First-principles data

RhAl (space group Pm-3m), antisite disorder, long-range order parameter 0.91, where 1 is ordered and 0 random / PBEsol / d<sub>min</sub>(Al–Al) 2.53 Å / smallest separation between any aluminum atom and its nearest rhodium neighbour 2.33 Å / d<sub>min</sub>(Rh–Rh) 2.60 Å
Mo<sub>3</sub>Al (space group Pm-3n), Al randomly substituted for Mo, 6.2 per 100 lattice sites, or 8% of the Mo sites / PBEsol / d<sub>min</sub>(Al–Al) 2.49 Å / smallest separation between any aluminum atom and its nearest molybdenum neighbour 2.46 Å / d<sub>min</sub>(Mo–Mo) 2.31 Å